DFT results

Zn substituting for In (next to 3 As and 1 P) in ordered In<sub>0.4</sub>Ga<sub>0.6</sub>P<sub>0.4</sub>As<sub>0.6</sub> [Cm] (1 in 6) was studied in HSE06 (remark: doubtful: it includes the strain energy of another functional's geometry), where its substitution energy equals 0.4 eV.
Within r2SCAN, Ti4NbCN4 [R-3m] is found to have a density of states within about 0.4 eV of the Fermi energy of 0.382 states/eV per atom.
Ba2UMnS5O [I4mm] was studied in PBEsol+SOC, where its net magnetic moment μ equals 0.5 μ_B/atom.
Within r2SCAN, the neutral Ni vacancy (next to 2 Al and 10 Ni) in AlNi<sub>8</sub> [I4/mmm] (27-atom cell, Ni-rich) is found to have an E<sub>form</sub> of 1.6 eV.
Ir<sub>2</sub>Mo(100) [Pnma] (9.5 Å film) was studied in HSE06, where its work function Φ equals 4.9 eV.
A neutral S vacancy (next to 1 Cu, 2 Sc and 1 Sn) in ScCuSnS3 [Cmc21] (36-atom cell, from the pure elements) was studied in r²SCAN+D3(BJ)-ATM+SOC (remark: doubtful: it includes the strain energy of another functional's geometry), where its E<sub>form</sub> equals 3.4 eV.
Within HSE06, the neutral Si vacancy (site 2 of 3) in CoSi<sub>4</sub> [P3<sub>1</sub>21] (30-atom cell) (remark: doubtful: the average over energy may be far from the value at the Fermi level itself, and can even change the other way) is found to have a density of states within about 0.4 eV of the Fermi energy of 0.187 states/eV per atom.
Within HSE06, Hf3Ti2NbCoSb2 [Amm2] is found to have a mean atomic volume of 19 A^3/atom.